compound	symmetry	theory	remark	magnetic moment [Bohr magnetons per atom]
europium iridium indium germanide EuIr4In2Ge4	I-42m, tetragonal	DFT-r2SCAN	-	0.00
lead hafnium oxide Pb5Hf5O14	P1, triclinic	r2SCAN+U+rVV10	-	0.00
intermetallic Ba4Rh	Cmmm, orthorhombic	r2SCAN+rVV10	-	0.00
intermetallic Pt2NiSn	I4/mmm, tetragonal	DFT (LDA)	-	0.00
LuPSe	Pnma	DFT-r2SCAN	-	0.00
thallium calcium bromide Tl2Ca3Br8	C2/m, monoclinic	r2SCAN+rVV10	-	0.00
intermetallic La4Mg3Ni2	P2/m, monoclinic	r2SCAN+rVV10	-	0.00
Sn2BF7	P21/c, monoclinic	r2SCAN+rVV10	-	0.00
intermetallic CoRu6Al	P4/mmm, tetragonal	DFT-r2SCAN	-	0.00
LiSiBO4	I-4, tetragonal	r2SCAN+rVV10	-	0.00
iron scandium selenide Fe2ScSe4	P-1, triclinic	DFT-r2SCAN	-	0.00
Li12Na3CsSi4O16	I4/m, tetragonal	DFT-r2SCAN	-	0.00
silver vanadium oxide AgV3O8	C2/m, monoclinic	r2SCAN+rVV10	-	0.00
NaAgGeO3	P212121	DFT-r2SCAN	-	0.00
silver tin telluride AgSn2Te3	Immm, orthorhombic	r2SCAN+rVV10	-	0.00
intermetallic Fe2Pt3Al	C2/m, monoclinic	DFT-r2SCAN	-	1.16
aluminum tungsten oxide Al2WO6	P-31m, trigonal	DFT-HSE06	-	0.00
sarcopside ferrous orthophosphate	P21/c, monoclinic	DFT-HSE06	the magnetic order is undecided	0.31
intermetallic Fe2Zn5	P4/mbm, tetragonal	revTPSS	the magnetic order is undecided	0.45
cadmium diarsenide	P21/c, monoclinic	r2SCAN+rVV10	-	0.00
Pd5TlSe	P4/mmm	DFT-r2SCAN	-	0.00
ZnCuAgSiTe4	I-4, tetragonal	r2SCAN+rVV10	-	0.00
Zr2CN	P4/mmm, tetragonal	DFT-r2SCAN	-	0.00
barium arsenide Ba4As3	I-43d, cubic	DFT-r2SCAN	-	0.05